DFT results

When a (0 0 1)-oriented surface of MgSc$_{3}$In [Cmcm, #63] (9.3 Å film) is calculated with PBEsol, the work function φ is 3.58 eV.
When a (1 1 0)-oriented surface of ordered Zr$_{0.75}$Ti$_{0.25}$Rh [P4/mmm, #123] (6.6 Å film) is calculated with r²SCAN, the work function φ is 3.91 eV.
When a (1 1 0)-oriented surface of Sc$_{3}$Ru$_{2}$Co [P4/mmm, #123] (8.9 Å film) is calculated with r²SCAN, the work function φ is 4.03 eV.
When a thin (001)-oriented layer of Pt$_{6}$Ni$_{2}$Al (about 8 Å thick (on the ordered crystal's own axes)) is calculated with HSE06 (remark: doubtful), the work function φ is 5.13 eV.
When a thin (100)-oriented layer of ZrTiAg (about 9 Å thick, with Cu for the outermost Ag) is calculated with LDA, the work function φ is 3.34 eV.
We ran HSE06 on a (1 0 0)-oriented surface of TiV$_{6}$Mn$_{2}$ [C2/m, #12] (8.8 Å film) and found that its work function φ is 3.92 eV.
We ran r²SCAN on a thin (100)-oriented layer of hafnium oxide (about 7 Å thick, with S for the outermost O) and found that its work function φ is 4.17 eV.
We ran HSE12s+SOC on a (1 1 0)-oriented surface of PtZnIn [F-43m, #216] (10.9 Å film) (remark: doubtful) and found that its work function φ is 4.30 eV.
When a (1 1 0)-oriented surface of Nb$_{5}$W$_{3}$ [P4/mmm, #123] (9.1 Å film) is calculated with HSE06, the work function φ is 4.65 eV.
We ran r²SCAN on a (11-20)-oriented surface of HfNbCN [P3m1, #156] (4.7 Å film) and found that its work function φ is 3.88 eV.
When the (100) surface of La2Pd2Cu [Immm] (9.1 Å film) is calculated with PBEsol, the work function φ is 3.10 eV.
When a (10-10)-oriented surface of Ca$_{3}$Mg$_{3}$In$_{2}$ [P-62m, #189] (6.9 Å film) is calculated with r²SCAN, the work function φ is 2.96 eV.